Computed values

compound & system & method & remark & E$_a$ (forward) [eV] & reverse barrier [eV] & energy of the final state relative to the initial state [eV] \\
\hline
missing O atom near the interface of Al-doped HfO$_2$/SiO$_2$ on an Si(001) substrate & 0.8 Å into the amorphous SiO2 from interface 2, the first interface of SiO2 with HfO2, total charge 0, reaction: Si-Si + H2O → Si-OH + H-Si & HISS & one path at one site in one model; an end point may not be fully relaxed; may include a change elsewhere in the stack; not checked against measurements & 1.79 & 3.18 & -1.39 \\
intact Si-O bond near the SiO$_2$/4H-SiC interface on the (11$\bar{2}$0) face & 0.2 Å into the 4H-SiC from interface 1, total charge 0, reaction: Si-O + H2 → Si-H + H-O & RPBE & one path at one site in one model; not checked against measurements & 3.10 & 1.31 & 1.79 \\